First-principles data

RbAg3Se2 in P-3m1, As substituting for Se, 1 in 12; r2SCAN (remark: doubtful: the moment doesn't fit the electron count, so bands are partly filled on this k-mesh); M_tot per cell: 0.845 μ_B; largest on-site spin moment: 0.235 μ_B